First-principles data

Task: estimate the r²SCAN+rVV10 result for a single titanium adatom on the hydrogen-terminated (111) surface of silicon (one hydrogen atom per top-layer atom) (reacted surface configurations included) (remark: this method missed its lab check; it reacts with the surface, and a lower structure may well be missing).
Answer: −E_ads, relative to the free atom (positive for stable adsorption) 2.92 eV

Q: What does PBEsol give for tetragonal (P42/nmc) Hf0.5Zr0.5O2 with Si on 3.12% of the cation sites and Ce on 3.12% of the cation sites (stress-free, one quasi-random Hf15Zr15SiCeO64 cell) (remark: not checked against measurements; the tetragonal cell is distorted, and is tetragonal only on average)?
A: The ⟨ε∞⟩ is 5.37.